Calculated properties

## free-standing (01-11) film of 4 cation layers cut from hexagonal (P-3m1) La2O3, indexed on a 3.9 × 3.9 × 6.1 Å cell, bare
r²SCAN+rVV10 results
remark: not checked against measurements
surface stress f along the 3.93 Å cell axis (f > 0 for tension): 2.09 N/m
diagonal component of the surface stress tensor perpendicular to the 3.93 Å lattice vector (tension taken as positive): 1.22 N/m
magnitude of the surface shear stress along the 3.93 Å cell edge: 0.00 N/m